Calculated properties

formula, space group, case, functional, result, experimental value
CdSnZn2Te4, "C2/m, no. 12", +2% biaxial strain in the (010) plane, PET-OMat-S (machine-learned potential), lowest Γ-point phonon frequency excluding acoustic modes (imaginary reported as negative) -40.75 cm-1, -
HfAu4Ga, "Cmmm, no. 65", -, PET-MAD-S 1.6 (machine-learned potential), lowest Γ-point phonon frequency excluding acoustic modes (imaginary reported as negative) 32.41 cm-1, -
InAl2P2As, "I-4m2, no. 119", -4.5% biaxial strain in the (110) plane, evGW@r2SCAN, theoretical Eg (direct) 2.241 eV, -
Mg2In2Br5Cl, I4/mmm, -, DFT (PBEsol), hole effective mass mh* harmonically averaged over directions 0.632 m₀; isotropic shear modulus μ (Hill approximation) 16.85 GPa; E_Hill 42.97 GPa; Γ-point frequency of the computational cell's topmost phonon branch 299.1 cm-1; ν (Hill average) 0.275; polycrystalline P-wave velocity 3.564 km s⁻¹, -
HfRhCuZn, I-4m2, -, r2SCAN meta-GGA, volume per atom 14.8 Å³ per atom, -
CdInPS, "R3m, no. 160", -, HSE06 hybrid DFT, theoretical Eg (direct) 1.562 eV, -
Nb2W, "I4/mmm, no. 139", -, DFT (PBEsol), volume per atom 16.8 Å³ per atom, -
zinc tin antimonide (ZnSnSb2), "I-42d, no. 122", "-3% uniaxial strain along [110], other dimensions held", HISS, theoretical Eg (direct) 0.878 eV, "unstrained ZnSnSb2 (chalcopyrite, I-42d): band gap = 0.4 eV"
CuGe2Bi3, "Imm2, no. 44", -, r2SCAN+SOC, DOS near EF (about ±0.2 eV) 0.187 states/eV per atom, -
LiPdAu6, "I4/mmm, no. 139", -, WC, DOS near EF (about ±0.2 eV) 0.317 states/eV per atom, -
Mg2AgGaSe4, "I-42m, no. 121", +2.25% shear strain between [100] and [001], DFT-LDA, theoretical band-gap energy 1.20 eV, -
Zn2STe, R3m, +1.8% shear strain between [0001] and [1-100], r2SCAN+rVV10, energy relative to the unstrained structure 0.589 meV per atom; shear stress component 0.446 GPa, -